{"compound": "HfTi3", "space_group": "Imm2", "system": "+2.4% uniaxial strain along [100]", "method": "PBEsol", "maximum distance from Ti to its first-shell neighbors [Å]": 3.063, "average strain perpendicular to the loading direction [%]": -0.899}
{"compound": "Ba2SrTi3O9", "space_group": "Cmmm", "system": "ε_[001] = -2.25%, uniaxial", "method": "PBE", "maximum distance from Ti to its first-shell neighbors [Å]": 2.031, "average strain perpendicular to the loading direction [%]": 0.606}
{"compound": "ZrTi3Si4", "space_group": "Pm", "system": "ε_[100] = -1.2%, uniaxial", "method": "PBEsol", "maximum distance from Ti to its first-shell neighbors [Å]": 2.823, "average strain perpendicular to the loading direction [%]": 0.280}
{"compound": "ZrTiSi2", "space_group": "Pmn21", "system": "ε_[100] = +1.5%, uniaxial", "method": "PBE", "maximum distance from Ti to its first-shell neighbors [Å]": 2.771, "average strain perpendicular to the loading direction [%]": -0.426}
{"compound": "TiPtSi2", "space_group": "Pmn21", "system": "under biaxial strain of -3% in the (100) plane", "method": "PBE", "maximum distance from Ti to its first-shell neighbors [Å]": 3.034, "out-of-plane strain normal to (100) [%]": 3.506}
{"compound": "Ti2V2Si3Ge", "space_group": "Pmm2", "system": "-1.5% uniaxial strain along [001]", "method": "PBEsol", "maximum distance from Ti to its first-shell neighbors [Å]": 2.909, "average strain perpendicular to the loading direction [%]": 0.587}
{"compound": "Sr3ZrHfTiO9", "space_group": "Amm2", "system": "under biaxial strain of -1.5% in the (100) plane", "method": "r2SCAN", "maximum distance from Ti to its first-shell neighbors [Å]": 2.050, "out-of-plane strain normal to (100) [%]": 0.860}
{"compound": "Ti2PtPdSi4", "space_group": "Pm", "system": "under biaxial strain of -1.2% in the (100) plane", "method": "PBE", "maximum distance from Ti to its first-shell neighbors [Å]": 3.042, "out-of-plane strain normal to (100) [%]": 2.043}
{"compound": "WTiRu2O8", "space_group": "P2/m", "system": "-1.5% uniaxial strain along [001]", "method": "r2SCAN", "maximum distance from Ti to its first-shell neighbors [Å]": 1.994, "average strain perpendicular to the loading direction [%]": 0.605}
{"compound": "TiSO5", "space_group": "Pnma", "system": "at 1.5 GPa", "method": "PBEsol", "maximum distance from Ti to its first-shell neighbors [Å]": 2.085, "relative change in volume ΔV/V0 [%]": -1.434}
{"compound": "TiO2-B", "system": "under biaxial strain of -1.2% in the (010) plane", "method": "PBEsol", "maximum distance from Ti to its first-shell neighbors [Å]": 2.094, "out-of-plane strain normal to (010) [%]": 0.965}
{"compound": "HfZr2TiO8", "space_group": "Pm", "system": "-0.75% biaxial strain in the (100) plane", "method": "PBEsol", "maximum distance from Ti to its first-shell neighbors [Å]": 2.292, "out-of-plane strain normal to (100) [%]": 0.443}
{"compound": "TiTaCo2Si2", "space_group": "Pmn21", "system": "ε_[001] = +0.5%, uniaxial", "method": "PBEsol", "maximum distance from Ti to its first-shell neighbors [Å]": 2.865, "average strain perpendicular to the loading direction [%]": -0.150}
{"compound": "Nb3TiO8", "space_group": "Cmmm", "method": "PBE", "maximum distance from Ti to its first-shell neighbors [Å]": 2.036}
{"compound": "TiNbMo2", "space_group": "Imm2", "system": "ε_[100] = -1.6%, uniaxial", "method": "r2SCAN", "maximum distance from Ti to its first-shell neighbors [Å]": 3.198, "average strain perpendicular to the loading direction [%]": 0.496}
{"compound": "HfTiRu2O8", "space_group": "P2/m", "system": "ε_[100] = -1.2%, uniaxial", "method": "r2SCAN", "maximum distance from Ti to its first-shell neighbors [Å]": 1.985, "average strain perpendicular to the loading direction [%]": 0.470}
{"compound": "Zr2TiPtSi4", "space_group": "Pm", "system": "-2% biaxial strain in the (001) plane", "method": "r2SCAN", "maximum distance from Ti to its first-shell neighbors [Å]": 3.229, "out-of-plane strain normal to (001) [%]": 2.555}
{"compound": "Ti2SiGe", "space_group": "C2/m", "system": "under biaxial strain of -1.2% in the (001) plane", "method": "PBE", "maximum distance from Ti to its first-shell neighbors [Å]": 3.099, "out-of-plane strain normal to (001) [%]": 1.057}
{"compound": "HfTiMo2Si8", "space_group": "Pm", "system": "under biaxial strain of +0.8% in the (100) plane", "method": "r2SCAN", "maximum distance from Ti to its first-shell neighbors [Å]": 2.806, "out-of-plane strain normal to (100) [%]": -0.699}
{"compound": "TiVGeSi3", "space_group": "C2", "system": "ε_[100] = -2.4%, uniaxial", "method": "PBE", "maximum distance from Ti to its first-shell neighbors [Å]": 2.818, "average strain perpendicular to the loading direction [%]": 0.411}
{"compound": "HfTi3O8", "space_group": "Cmmm", "system": "under biaxial strain of +1% in the (001) plane", "method": "PBEsol", "maximum distance from Ti to its first-shell neighbors [Å]": 2.038, "out-of-plane strain normal to (001) [%]": -0.612}
{"compound": "Ti2TaNbW4", "space_group": "P2/m", "system": "ε_[100] = +1.5%, uniaxial", "method": "PBEsol", "maximum distance from Ti to its first-shell neighbors [Å]": 2.812, "average strain perpendicular to the loading direction [%]": -0.536}
{"compound": "Ti3NbSi2Ge2", "space_group": "Pmmm", "system": "at 8 GPa", "method": "r2SCAN", "maximum distance from Ti to its first-shell neighbors [Å]": 2.918, "relative change in volume ΔV/V0 [%]": -5.373}
{"compound": "TiSiO4", "space_group": "Cmmm", "system": "under biaxial strain of +1.5% in the (010) plane", "method": "PBE", "maximum distance from Ti to its first-shell neighbors [Å]": 2.018, "out-of-plane strain normal to (010) [%]": -0.261}
{"compound": "HfTi2NiSi4", "space_group": "Pm", "system": "at 20 GPa", "method": "PBEsol", "remark": "doubtful", "maximum distance from Ti to its first-shell neighbors [Å]": 2.763}
{"compound": "γ-TiCu", "space_group": "P4/nmm", "system": "under biaxial strain of +2.25% in the (001) plane", "method": "PBEsol", "remark": "doubtful", "maximum distance from Ti to its first-shell neighbors [Å]": 3.151}
{"compound": "HfZr2TiN4", "space_group": "Pmm2", "system": "ε_[100] = +2%, uniaxial", "method": "PBE", "maximum distance from Ti to its first-shell neighbors [Å]": 2.241, "average strain perpendicular to the loading direction [%]": -0.409}
{"compound": "TiSi", "space_group": "Cmmm", "system": "ε_[001] = -1%, uniaxial", "method": "PBEsol", "maximum distance from Ti to its first-shell neighbors [Å]": 2.783, "average strain perpendicular to the loading direction [%]": 0.360}
{"compound": "Ba3Ti2SnO9", "space_group": "Amm2", "method": "PBE", "maximum distance from Ti to its first-shell neighbors [Å]": 2.127}
{"compound": "ZrTiTa2Ir4Si4", "space_group": "Pm", "system": "under biaxial strain of -3% in the (001) plane", "method": "PBE", "maximum distance from Ti to its first-shell neighbors [Å]": 3.078, "out-of-plane strain normal to (001) [%]": 2.620}
{"compound": "HfTiSi2O8", "space_group": "Pmmm", "system": "under biaxial strain of -4.5% in the (010) plane", "method": "r2SCAN", "maximum distance from Ti to its first-shell neighbors [Å]": 2.046, "out-of-plane strain normal to (010) [%]": 1.646}
{"compound": "ZrTiSiGe", "space_group": "Pmmm", "method": "r2SCAN", "maximum distance from Ti to its first-shell neighbors [Å]": 3.042}